Simulation summary

Q: What does MACE-MPA-0 (machine-learned potential) give for lithium on the magnesium site (Li$_{\mathrm{Mg}}$) in MgZn$_2$S$_2$Te in Imm2 (1 of 5 replaced)?
A: The energy of substitution is 0.22 eV.

Q: What does LDA give for carbon on the nitrogen site (C$_{\mathrm{N}}$) (site 3 of 3) in Sc$_3$In$_2$AlN$_6$ (scandium indium aluminum nitride) in P$\bar{3}$m1 (1 of 18 replaced) (remark: doubtful: it includes the strain energy of another functional's geometry)?
A: The energy of substitution is 4.71 eV.

Task: estimate the HSE06 result for bromine on the sulfur site (Br$_{\mathrm{S}}$) (next to 2 Ca and 4 Sn) in CaSn$_3$S$_4$ (calcium tin sulfide) in Cmmm (1 of 16 replaced) (remark: doubtful: it includes the strain energy of another functional's geometry).
Answer: energy of substitution 0.61 eV

Task: estimate the r2SCAN+rVV10 result for tungsten on the niobium site (W$_{\mathrm{Nb}}$) in 2H-niobium disulfide in P6$_3$/mmc (1 of 8 replaced) (remark: doubtful: it includes the strain energy of another functional's geometry).
Answer: energy of substitution 0.94 eV

Q: What does r2SCAN+SOC give for indium on the aluminum site (In$_{\mathrm{Al}}$) (2-fold site) in intermetallic FeAl$_5$ in I4/mcm (1 of 40 replaced)?
A: The energy of substitution is 0.99 eV.

Task: estimate the PBEsol result for fluorine on the oxygen site (F$_{\mathrm{O}}$) (site 1 of 2) in CaNi$_4$O$_8$ (calcium nickel oxide) in R$\bar{3}$m (1 of 16 replaced).
Answer: energy of substitution -1.02 eV

Q: What does HSE06 give for C substituting for S in PtS in P42/m (1 in 16)?
A: The energy of substitution is 4.52 eV.

Task: estimate the r²SCAN result for niobium on the tantalum site (Nb$_{\mathrm{Ta}}$) in Zr$_2$TaWC$_4$ (zirconium tantalum tungsten carbide) in P2/m (1 of 4 replaced).
Answer: energy of substitution 0.16 eV

Q: What does PET-OMAD-S (machine-learned potential) give for Pb substituting for Al in HfTiAl4 in F-43m (1 in 32)?
A: The energy of substitution is 2.38 eV.

Q: What does r2SCAN+SOC give for silicon on the antimony site (Si$_{\mathrm{Sb}}$) in A15 V$_3$Sb in Pm$\bar{3}$n (1 of 8 replaced)?
A: The energy of substitution is -0.86 eV.

Q: What does r²SCAN give for sulfur on the phosphorus site (S$_{\mathrm{P}}$) in CaRhP (calcium rhodium phosphide) in P2$_1$3 (1 of 8 replaced)?
A: The energy of substitution is -0.14 eV.

Q: What does r2SCAN+SOC give for P substituting for C in tetragonal YC2 in I4/mmm (1 in 16)?
A: The energy of substitution is 0.70 eV.

Q: What does PBEsol give for iron on the molybdenum site (Fe$_{\mathrm{Mo}}$) in intermetallic MoCo$_2$Ni in I$\bar{4}$m2 (1 of 9 replaced)?
A: The energy of substitution is 0.31 eV.

Task: estimate the r²SCAN result for bromine on the selenium site (Br$_{\mathrm{Se}}$) (site 2 of 2) in Y$_8$GaSe$_4$S$_3$ in R$\bar{3}$m (1 of 8 replaced).
Answer: energy of substitution 1.46 eV

Q: What does BEEF-vdW give for gallium on the silicon site (Ga$_{\mathrm{Si}}$) (9-fold site) in LaPd$_6$Si$_4$ (lanthanum palladium silicide) in P$\bar{6}$m2 (1 of 12 replaced) (remark: doubtful: it includes the strain energy of another functional's geometry)?
A: The energy of substitution is -0.10 eV.

Task: estimate the PBEsol result for lead on the niobium site (Pb$_{\mathrm{Nb}}$) in NbMoN (niobium molybdenum nitride) in P3m1 (1 of 9 replaced).
Answer: energy of substitution 3.54 eV

Q: What does r2SCAN+rVV10 give for magnesium on the thallium site (Mg$_{\mathrm{Tl}}$) in TlGeI$_3$ in Pnma (1 of 8 replaced)?
A: The energy of substitution is 0.69 eV.

Task: estimate the HSE06 result for carbon on the nitrogen site (C$_{\mathrm{N}}$) (site 4 of 4) in Mg$_2$SnSiN$_4$ in P2$_1$ (1 of 16 replaced).
Answer: energy of substitution 3.65 eV

Q: What does mBEEF give for indium on the silver site (In$_{\mathrm{Ag}}$) in intermetallic FePd$_9$Ag$_2$ in P4/mmm (1 of 4 replaced) (remark: doubtful: it includes the strain energy of another functional's geometry)?
A: The energy of substitution is -1.72 eV.

Task: estimate the PBEsol result for gallium on the arsenic site (Ga$_{\mathrm{As}}$) in HfRhAs (hafnium rhodium arsenide) in Pnma (1 of 8 replaced).
Answer: energy of substitution 0.75 eV

Task: estimate the PET-OMAD-S (machine-learned potential) result for tin on the indium site (Sn$_{\mathrm{In}}$) (site 1 of 3) in In$_3$Ga$_3$P$_2$Sb$_4$ in Cm (1 of 9 replaced).
Answer: energy of substitution 0.06 eV

Q: What does r²SCAN give for Ag substituting for Cu in Cu3N in Pm-3m (1 in 24)?
A: The energy of substitution is 0.82 eV.

Task: estimate the PBEsol result for barium on the cerium site (Ba$_{\mathrm{Ce}}$) (21-fold site) in CeNiB$_4$ (cerium nickel boride) in I4/mmm (1 of 4 replaced).
Answer: energy of substitution 2.88 eV

Q: What does PBEsol give for copper on the silver site (Cu$_{\mathrm{Ag}}$) in intermetallic MgIrAgIn in F$\bar{4}$3m (1 of 8 replaced)?
A: The energy of substitution is 0.14 eV.

Task: estimate the HSE06 result for S substituting for Sb in BaZn2Sb2 in I4/mmm (1 in 10) (remark: doubtful: it includes the strain energy of another functional's geometry).
Answer: energy of substitution -0.58 eV

Task: estimate the HSE06 result for lanthanum on the barium site (La$_{\mathrm{Ba}}$) in BaScCuTe$_3$ (barium scandium copper telluride) in Cmcm (1 of 6 replaced) (remark: doubtful: it includes the strain energy of another functional's geometry).
Answer: energy of substitution 0.92 eV

Q: What does PET-OMat-S (machine-learned potential) give for Bi substituting for Se in ZnGa2Se4 in P-42m (1 in 16)?
A: The energy of substitution is 2.06 eV.

Task: estimate the r²SCAN result for Fe substituting for Sn (7-fold site) in Ru3Sn7 in Im-3m (1 in 28).
Answer: energy of substitution 1.40 eV

Q: What does r2SCAN+rVV10 give for gallium on the platinum site (Ga$_{\mathrm{Pt}}$) (next to 4 Au and 8 Pt) in intermetallic CrPt$_6$Au in P4/mmm (1 of 24 replaced)?
A: The energy of substitution is -1.10 eV.

Q: What does PBEsol give for rhenium on the tungsten site (Re$_{\mathrm{W}}$) in intermetallic Ti$_3$WAl$_2$ in P4/mmm (1 of 4 replaced)?
A: The energy of substitution is -0.71 eV.

Task: estimate the LDA result for scandium on the tungsten site (Sc$_{\mathrm{W}}$) (site 1 of 3) in W$_3$MoS$_5$Te$_3$ in P3m1 (1 of 9 replaced) (remark: doubtful: it includes the strain energy of another functional's geometry).
Answer: energy of substitution -0.70 eV

Q: What does PBEsol give for antimony on the titanium site (Sb$_{\mathrm{Ti}}$) in titanium disulfide (TiS$_2$) in I4$_1$/amd (1 of 8 replaced)?
A: The energy of substitution is 3.67 eV.